Calculated properties

C12H20CoN6O8S2 (space group #12) by r²SCAN+rVV10 => formation enthalpy -0.30 eV/atom
NaIn3S5 (space group Pbam) by HSE06 hybrid DFT => calculated bandgap energy 2.21 eV
RaMg2RuH8 (space group P42/mmc) by r2SCAN meta-GGA => calculated bandgap energy 2.28 eV
Ru4Ga3Al (space group #47) by r2SCAN meta-GGA => closest Ru–Ga contact distance 2.58 Å, closest Ru–Al contact distance 2.59 Å
Ti8NiAu3 (space group #123) by r2SCAN meta-GGA => B_0 147 GPa
Sr2ZrSe4 (space group #55) by r²SCAN+rVV10 => average volume of strontium atoms by Bader partitioning 19.5 Å^3, average volume of zirconium atoms by Bader partitioning 13.9 Å^3, average volume of selenium atoms by Bader partitioning 35.9 Å^3
BaZn3As3 (space group Pm-3n) by r2SCAN meta-GGA => ε′(633 nm) 8.1, absorptive part ε_2 of the complex permittivity for 633 nm light 2.8
Li(N2H4)(BH4) (space group #9) by r²SCAN+rVV10 => closest N–H contact distance 1.02 Å, closest B–H contact distance 1.21 Å, closest Li–H contact distance 1.96 Å
In2ZrNb2S6 (space group #155) by r²SCAN+rVV10 => plasma frequency 2.03 eV, rms electron group velocity at E_F 2.76 ×10⁵ m/s, product of resistivity and mean free path 36.6 ×10⁻¹⁶ Ω m², lowest free-carrier plasma energy 0.59 eV, Drude plasma energy (maximum over directions) 2.46 eV, figure of merit ρλ along the optimal transport axis 25.3 ×10⁻¹⁶ Ω m²
Sc2TaIr9 (space group #123) by r2SCAN meta-GGA => reflectance at 450 nm 57 %, reflectance at 550 nm 52 %, reflectance at 633 nm 57 %, reflectance at 650 nm 56 %
Rb2Np(PO4)2 (space group #147) by r2SCAN meta-GGA => closest P–O contact distance 1.51 Å, closest Np–O contact distance 2.24 Å, closest Rb–O contact distance 2.81 Å
Ruddlesden-Popper Sr2MnO4 by r²SCAN+U shifted to the HSE06 gap => calculated onset–gap separation (E_onset − E_gap) 0.21 eV, direct absorption onset at α = 10 μm⁻¹ 3.19 eV, α at 589 nm (direct transitions only) 0.00 per μm, maximum theoretical PV efficiency for a 0.5-micrometer-thick absorber (direct absorption only) 10.5 %
La5ZnSn2 (space group I4/mcm) by r2SCAN meta-GGA => average volume of lanthanum atoms by Bader partitioning 28.2 Å^3, average volume of zinc atoms by Bader partitioning 34.7 Å^3, average volume of tin atoms by Bader partitioning 38.0 Å^3
Ti2MoPd (space group Fm-3m) by r2SCAN meta-GGA => titanium 3d density of states at the Fermi energy per eV per titanium atom 0.44, molybdenum 4d density of states at the Fermi energy per eV per molybdenum atom 0.21, palladium 4d density of states at the Fermi energy per eV per palladium atom 0.28
La4NiIn (space group #15) by r2SCAN meta-GGA => V/N 30.9 Å³/atom
Mg2Ge3O8 (space group #12) by r2SCAN meta-GGA => second-order elastic constant C44 110 GPa, second-order elastic constant C55 52.2 GPa, second-order elastic constant C66 40.4 GPa, second-order elastic constant C15 34.6 GPa, second-order elastic constant C25 -17.9 GPa, second-order elastic constant C35 -64.5 GPa
Ba2PdPtZn6 (space group #225) by r2SCAN meta-GGA => electric field gradient V_zz at Ba 0.00 ×10²¹ V/m², electric field gradient V_zz at Pd 0.00 ×10²¹ V/m², electric field gradient V_zz at Pt 0.00 ×10²¹ V/m², electric field gradient V_zz at Zn -14.0 ×10²¹ V/m², electric field gradient asymmetry η at the zinc nucleus 0.00, unsigned quadrupole coupling constant (QCC) of Zn 41.3 MHz
Au3GeBi (space group Imma) by r2SCAN meta-GGA => reflectance at 450 nm 60 %, reflectance at 550 nm 63 %, reflectance at 633 nm 63 %, reflectance at 650 nm 64 %
Cs2Zn2F7 (space group #65) by r2SCAN meta-GGA => V/N 17.8 Å³/atom
YPtAl4 (space group #63) by r2SCAN meta-GGA => volume-normalised absorption cross-section of a small spherical particle in water over 400–700 nm 13 μm²/μm³, volume-normalised absorption cross-section of a small spherical particle in water over 700–1350 nm 4.5 μm²/μm³
RbLiNpSe3 (space group #63) by r²SCAN+rVV10 => abs(m_spin) on Np (SOC) 2.90 Bohr magnetons
Ta3GeB (space group Cmcm) by r2SCAN meta-GGA => shear modulus 115 GPa, tensile modulus 294 GPa, Poisson's ratio σ 0.28, theoretical density 13.9 g/cm³, inverse volume compressibility 222 GPa, universal anisotropic index 0.74
AgGa3Al4 (space group Imm2) by r2SCAN meta-GGA => width of the energy range where the principal components of Re ε differ in sign 0.00 eV, average interband contribution to Im(ε) in the 800–2500 nm range 105
CaNiPd2Ga4 (space group R-3m) by r2SCAN meta-GGA => gallium 4p occupation number per atom 2.3, normalized first moment of the occupied Ga 4p projected density of states about E_F -3.51 eV
Mn2(SO4)(OH)2 (space group #15) by r²SCAN with spin–orbit coupling => MAE per unit volume 0.17 MJ/m³, magnetic anisotropy energy (MAE) 0.063 meV per magnetic atom
LiCa2Ge3 (space group #58) by r2SCAN meta-GGA => second-order elastic constant C44 28.1 GPa, second-order elastic constant C55 42.8 GPa, second-order elastic constant C66 32.5 GPa
CaMnGe2O7 (space group #5) by r²SCAN+U => oxygen 2p occupation number per atom 5.0, O 2p-band center vs. VBM (occupied states) -2.41 eV
La2Au4SnGe3 (space group #115) by r2SCAN meta-GGA => L* value 78, a* 0.00, b* 2, CIELAB chroma 2
MgFeF4 (space group #15) by r²SCAN+U => m*_DOS (electrons) 1.3 m0, effective conduction band density of states (300 K) 3.8e+19 cm⁻³, energy separation to the next conduction band of the same spin 0.18 eV, density-of-states mass m_d* for holes 23 m0, valence band effective density of states N_v at 300 K 2.8e+21 cm⁻³, energy separation to the next valence band of the same spin 0.00 eV
MgHfO3 (space group Pnma) by r2SCAN meta-GGA => closest Mg–O contact distance 2.03 Å, closest Hf–O contact distance 2.07 Å
CsH6I3 (space group P-1) by r²SCAN+rVV10 => calculated smallest valence-to-conduction band separation at the same k-point 4.79 eV, calculated E_g (with SOC) 4.46 eV
C10H8CdClN3O2 (space group #2) by r²SCAN+rVV10 => cadmium 4d occupation number per atom 10, Cd 4d-band center vs. VBM (occupied states) -6.71 eV, carbon 2p occupation number per atom 2.7, C 2p-band center vs. VBM (occupied states) -5.12 eV, oxygen 2p occupation number per atom 4.7, O 2p-band center vs. VBM (occupied states) -2.97 eV